Computed values

PBEsol ΔSCF on r2SCAN geometries predicts that As on Te's site next to a vacancy of Te in zinc-blende CdTe in F-43m (charge +1, atom: Cd with 1 As at 2.54 Å and 2 Te at 2.81 Å, 2.5 Å from the defect) (remark: such values missed their lab check, which had only other elements) has a binding-energy shift of the Cd 3d photoemission peak from its position in the defect-free material of 0.27 eV.